Computed values

[r2SCAN meta-GGA] Mo at the Σ9 (221)[1-10] symmetric tilt grain boundary in fcc Rh, 1.15 solute atoms per nm² (remark: this method missed its lab check): solute segregation energy from its most stable site in bulk Rh to the most favourable segregation site (negative for exothermic segregation) = -0.17 eV
[rev-vdW-DF2] Zn/RuAl(110) (single adatom, bare surface) (remark: the same calculation in r2SCAN+rVV10 missed its lab check on barriers): adatom migration barrier for hopping in the most favorable direction = 0.298 eV, ΔE_hop, second easiest direction = 0.602 eV
[r2SCAN on HSE06 geometries] monoclinic HfO₂, Rh interstitial defect, charge +2, spin 1/2, about Ci symmetry, nucleus: O with 1 Rh at 2.00 Å and 3 Hf at 2.13 to 2.21 Å, 2.0 Å from the atom with the most spin, mean of 2 alike: ¹⁷O nuclear quadrupole coupling e²Qq/h = -4.60 MHz, Voronoi spin population of the atom = 0.012 electrons
[r2SCAN on r2SCAN+rVV10 geometries] amorphous Al2O3 with 7.2 F per nm², surface O atom (bonded to Al, and to C of the adsorbate; 2.0 Å below the adsorbate-free surface's top heavy atom) beside reacted CF2 (split into CF (on Al and O) and F (on Al)), coverage 0.90 per nm² (remark: one small patch, and a learned potential made the glass; the surface is metastable, as it has a lower form; other products may be lower): ground-state partial charge on O from Bader analysis = -1.35 e, Bader charge on core-ionised O, counting the hole's positive charge = -0.78 e
[r2SCAN with semicore states] amorphous InGaO_x (In/Ga = 1/1), In atom (bonded to 5 O at 2.01 to 2.51 Å), defect-free, quenched sample 6 (remark: such values missed their lab check, which had only other elements; a learned potential made the glass): C_Q (e²qQ/h) of ¹¹⁵In = -274 MHz
[r2SCAN+rVV10] (0001) face of beta-Si₃N₄ bearing 6.0 NH₂ and 6.0 NH species per square nanometre, I atom (in I3Si; bonded to Si; one of 3 alike) of the adsorbed product of the step N-H* + SiI4 → N-SiI3* + HI, coverage 0.67 per nm² (remark: the product may have lower forms): bonded I–Si distance = 2.48 Å, height relative to the topmost heavy atom of the surface before adsorption = 2.8 Å
[r2SCAN meta-GGA] fluorine substituting for oxygen in amorphous gallium zinc oxide with Ga:Zn = 1:1, mean over sites (remark: a learned potential made the glass; not checked against measurements): O vacancy filling energy relative to ½F₂ (q = 0 empty, q = +1 filled, EF at the CBM, negative if exothermic) = -4.27 eV, O vacancy filling energy relative to ½F₂ (q = +2 empty, q = +1 filled, EF at the CBM, negative if exothermic) = -5.00 eV
[r2SCAN meta-GGA] V₂AlC in P6₃/mmc, no. 194, vacancy-mediated Fe diffusion, on Al's site, paired with a vacancy of Al (remark: not checked against measurements): solute–vacancy binding energy (positive = attractive) = -0.08 eV